DFT results

Calculations on Ba$_{2}$BiO$_{6}$Zn [#225] with HSE yield a calculated E$_{gap}$ of 0.00 eV. With HSE, we obtain for Na2CeNpCl8 [P-1, #2] a calculated E$_{gap}$ of 3.47 eV. Calculations on CNbSnTi [#186] with r²SCAN yield a calculated E$_{gap}$ of 0.00 eV. With HSE, we obtain for SrYAgSeS2 [Cmcm] a calculated E$_{gap}$ of 2.45 eV. Calculations on bixbyite-type ferric oxide with HSE yield a calculated E$_{gap}$ of 3.09 eV. Measurements on it find a band gap of 1.9 eV (β). Calculations on CoGe$_{2}$MgO$_{6}$ [#2] with r²SCAN+U yield a calculated E$_{gap}$ of 2.49 eV. Calculations on LaNiO$_{6}$Te [#5] with HSE yield a calculated E$_{gap}$ of 2.39 eV. Calculations on Rb3LiPa2Te6 [C2/m] with HSE yield a calculated E$_{gap}$ of 2.47 eV. With r²SCAN, we obtain for Cu$_{9}$Ga$_{2}$Sc [#166] a calculated E$_{gap}$ of 0.00 eV. With HSE, we obtain for H$_{6}$Mn$_{2}$PaTa [#166] a calculated E$_{gap}$ of 0.00 eV. With HSE, we obtain for Th(C2O4)2·2H2O [C2/c] a calculated E$_{gap}$ of 5.18 eV. With r²SCAN+rVV10, we obtain for Ba$_{6}$PSe$_{4}$ [#63] a calculated E$_{gap}$ of 0.00 eV. Calculations on ClO$_{3}$Re [#14] with r²SCAN+rVV10 yield a calculated E$_{gap}$ of 4.00 eV. Calculations on AgGaHg$_{2}$Te$_{4}$ [#121] with GW (G₀W₀@HSE06) yield a calculated E$_{gap}$ of 0.76 eV. Calculations on Na$_{2}$S$_{2}$O$_{6}$·2H$_{2}$O [#62] with HSE yield a calculated E$_{gap}$ of 7.34 eV. Calculations on BaLaO$_{6}$RuZn [#82] with HSE yield a calculated E$_{gap}$ of 2.63 eV. Calculations on BaNa$_{2}$O$_{6}$Se$_{2}$ [#2] with HSE yield a calculated E$_{gap}$ of 5.70 eV. Calculations on C$_{14}$H$_{20}$CaO$_{2}$ [#43] with HSE yield a calculated E$_{gap}$ of 5.01 eV. With HSE, we obtain for CdZnAsCl [R3m] a calculated E$_{gap}$ of 0.16 eV. Calculations on PdPt$_{5}$Te$_{12}$ [#12] with HSE yield a calculated E$_{gap}$ of 0.00 eV. Calculations on Cl$_{6}$NaPuSn [#163] with HSE yield a calculated E$_{gap}$ of 3.27 eV. Calculations on AgLi$_{2}$NpO$_{6}$ [#12] with HSE (remark: Its Ag is formally divalent, but has no moment here. Opposed spins weren't tried, and may lie lower and have a far wider gap, so this state and its values may be false) yield a calculated E$_{gap}$ of 1.70 eV. Calculations on InPdTm [#189] with r²SCAN (remark: 4f levels left out) yield a calculated E$_{gap}$ of 0.00 eV. With r²SCAN+U, we obtain for FeLi$_{4}$O$_{6}$Rh [#5] a calculated E$_{gap}$ of 0.00 eV.